Calculations on Ca$_{2}$AuO$_{2}$I [R$\bar{3}$m] with rSCAN yield a calculated band gap of 2.7 eV. Calculations on Mg$_{5}$Cd [Amm2] with r²SCAN yield a formation energy per atom of 0.0 eV/atom.